Computed values

Within r2SCAN+U, BaV4O9 (P2/c) is found to have a second-order elastic constant C11 of 106 GPa, a second-order elastic constant C12 of 59.2 GPa, a second-order elastic constant C13 of 62.4 GPa, a second-order elastic constant C22 of 242 GPa, a second-order elastic constant C23 of 64.3 GPa and a second-order elastic constant C33 of 186 GPa.
Within DFT (r2SCAN), tetragonal AgMn2Ti3 (No. 123) is found to have a second-order elastic constant C11 of 307 GPa, a second-order elastic constant C12 of 78.5 GPa, a second-order elastic constant C13 of 106 GPa, a second-order elastic constant C33 of 189 GPa, a second-order elastic constant C44 of 45.7 GPa and a second-order elastic constant C66 of 48.3 GPa.